formula	space group	case	functional	remark	result
ZrBr3	P63/mcm	-	DFT-LDA	doubtful	density of states within about 0.4 eV of the Fermi level 0.343 states/eV per atom
ordered Ga₀.₄Al₀.₆Sb(100) surface	Imm2	4.4 Å film	DFT (PBEsol)	-	electron affinity 3.79 eV
LiRhAl₂	Fm3̄m	Cd_Al, 1 in 16	vdW-DF-cx	doubtful: it includes the strain energy of another functional's geometry	substitution energy 0.84 eV
CoWP(001) surface	Pnma	10.0 Å film	DFT (PBE)	-	density of states within about 0.2 eV of the Fermi level 0.642 states/eV per atom
BiPTa2O4Se4	Cm	-	MACE-MPA-0 (machine-learned potential)	-	transverse speed of sound in a polycrystal 1.551 km/s; elastic Debye temperature 182.9 K
Ge3Si	R3m	-	DFT (PBEsol)	-	formation energy 0.02 eV per atom
TaNb₅O₉Se₃	P31m	-	PBE+D3(BJ)	-	density of states within about 0.4 eV of the Fermi level 0.643 states/eV per atom; energy of mixing from Ta2O3Se and Nb2O3Se in the P3m1 structure -2.985 meV/atom
Bi2Ti4O11	C2/m	Pb substituting for Bi, 1 in 4	DFT (r2SCAN)	-	largest spin moment on one atom 0.146 μB